Computed values

Within HSE06//r2SCAN+rVV10, AlN(10-10), with one NH2 on each top Al and one H on each top N, after replacing 2.2 NH2 per nm² by Cl (0.93 nm² cell) is found to have a shift of the vacuum level from the unmodified surface (against the potential deep in the slab) of 0.90 eV. Within r2SCAN+rVV10, (2×1)-reconstructed Si(100) carrying one H on every dimer atom and 2.5 adsorbed HCl/nm² (1.18 nm² cell) (remark: a rebuilt layer, which a real surface needn't reach; this method missed its lab check on level shifts) is found to have a shift of the vacuum level from the unmodified surface (against the potential deep in the slab) of 0.38 eV. a rearranged form of α-cristobalite SiO2(101) with NH2, after replacing 2.5 NH2 per nm² by Cl (1.63 nm² cell) was studied in r2SCAN+rVV10 (remark: the surface is metastable, as it has a lower form), where its shift of the vacuum level from the unmodified surface (against the potential deep in the slab) equals 1.24 eV. Within HSE06//r2SCAN+rVV10, the reconstructed fluorinated monoclinic HfO₂(-111) surface bearing F, after replacement of 1.5 O atoms per nm² with 2 F each (1.31 nm² cell) (remark: a rebuilt layer, which a real surface needn't reach) is found to have a shift of the vacuum level from the unmodified surface (against the potential deep in the slab) of 0.22 eV. Within rev-vdW-DF2//r2SCAN+rVV10, anatase-phase TiO₂(101) slab, bare at the start, after O → 2 Cl replacement at 5.2 O sites per nm² (1.16 nm² cell) is found to have a shift of the vacuum level from the unmodified surface (against the potential deep in the slab) of 1.28 eV. Within RPBE//r2SCAN+rVV10, the surface formed by adsorbing HF on bare InP(110) at an areal density of 2.0 nm⁻² (1.47 nm² cell) (remark: a rebuilt layer, which a real surface needn't reach; r2SCAN+rVV10 missed its lab check on level shifts) is found to have a shift of the vacuum level from the unmodified surface (against the potential deep in the slab) of -0.14 eV. initially clean beta-Si₃N₄(10-10) with 3 O substituted for 2 N at each of 0.8 × 10¹⁴ sites/cm² (1.32 nm² cell) was studied in RPBE//r2SCAN+rVV10 (remark: a rebuilt layer, which a real surface needn't reach), where its shift of the vacuum level from the unmodified surface (against the potential deep in the slab) equals -0.41 eV. O-adsorbed monolayer MoS₂ at a coverage of 5.7 O nm⁻² (1.40 nm² cell) was studied in HSE06//r2SCAN+rVV10 (remark: a rebuilt layer, which a real surface needn't reach), where its shift of the vacuum level from the unmodified surface (against the potential deep in the slab) equals 1.85 eV. Within RPBE//r2SCAN+rVV10, fluorine-modified α-Al₂O₃(0001) (5.1 O/nm² of the bare surface replaced, each by 2 F) (1.37 nm² cell) is found to have a shift of the vacuum level from the unmodified surface (against the potential deep in the slab) of 1.70 eV. Within HSE06//r2SCAN+rVV10, the pristine monoclinic ZrO₂(-111) slab after adding 3.0 HCl per nm² as adsorbate (1.33 nm² cell) is found to have a shift of the vacuum level from the unmodified surface (against the potential deep in the slab) of 0.55 eV. Within r2SCAN+rVV10, diamond(100) slab with F surface coverage of 2.0 atoms per square nanometre, built from the bare (2×1) surface with symmetric dimers (1.01 nm² cell) (remark: r2SCAN+rVV10's magnetism here may be an artefact; this method missed its lab check on level shifts) is found to have a shift of the vacuum level from the unmodified surface (against the potential deep in the slab) of 0.27 eV. a rearranged hydroxyl-terminated (OH) hexagonal La₂O₃(0001) slab in which Cl atoms replace 10.0 OH groups per nm² (1.20 nm² cell) was studied in HSE06//r2SCAN+rVV10 (remark: a rebuilt layer, which a real surface needn't reach), where its shift of the vacuum level from the unmodified surface (against the potential deep in the slab) equals 2.02 eV. Within rev-vdW-DF2//r2SCAN+rVV10, H/Ge(100), coverage 4.7 H nm⁻², adsorbed on the clean p(2×2) buckled-dimer reconstruction (1.28 nm² cell) (remark: r2SCAN+rVV10 missed its lab check on level shifts) is found to have a shift of the vacuum level from the unmodified surface (against the potential deep in the slab) of -0.03 eV. S-substituted amorphous InGaZnO₄ (12.0 O/nm² replaced, initially bare surface) (1.16 nm² cell) was studied in r2SCAN+rVV10 (remark: a rebuilt layer, which a real surface needn't reach; one patch of a glass that a learned potential made; the slab may be too thin), where its shift of the vacuum level from the unmodified surface (against the potential deep in the slab) equals 0.36 eV. Within HSE06//r2SCAN+rVV10, the clean (111) surface of cubic bixbyite In₂O₃ following hydrogen adsorption to a coverage of 4.5 atoms/nm² (1.78 nm² cell) (remark: a rebuilt layer, which a real surface needn't reach; electrons probably enter the slab's conduction band, so it's sensitive to the cell and method; its electronic state is in doubt) is found to have a shift of the vacuum level from the unmodified surface (against the potential deep in the slab) of -0.82 eV. an initially adsorbate-free β-Ga₂O₃(010) surface in a rearranged configuration, carrying adsorbed H at 2.9/nm² (1.37 nm² cell) was studied in rev-vdW-DF2//r2SCAN+rVV10 (remark: a rebuilt layer, which a real surface needn't reach), where its shift of the vacuum level from the unmodified surface (against the potential deep in the slab) equals -0.85 eV.